First-principles data

1. Ba-Pt compound BaPt5 (space group #191): revPBE average DOS within approximately ±0.2 eV of the Fermi level 0.639 states/eV per atom
2. Cl6Hf2PRb (space group #123): DFT-PBEsol average DOS within approximately ±0.2 eV of the Fermi level 1.096 states/eV per atom
3. Co-Hf-V compound Co2HfV2 (space group #139): DFT-PBEsol average DOS within approximately ±0.2 eV of the Fermi level 0.813 states/eV per atom
4. titanium vanadium tantalum carbide Ti2VTa2C5 (space group #166), biaxially strained by +1.5% in the (0001) plane: SCAN (remark: doubtful: the k-mesh, or the interpolation on it, may be too coarse) average DOS within approximately ±0.2 eV of the Fermi level 0.349 states/eV per atom